Compound, Method, Remark, "Migration barrier in the easiest direction minus the bulk's, plus the segregation energy [eV]"
diffusion of the pair of substitutional Ag and a vacancy on Si sites along the (114)[1-10] symmetric tilt grain boundary in C11b WSi2, RPBE, "not checked against measurements; may be too low, as the bulk's cell is small", -2.55
diffusion of the pair of substitutional S and a vacancy on Al sites along the Σ3 (111)[1-10] symmetric tilt grain boundary in CsCl-type IrAl, PBEsol, not checked against measurements, -0.68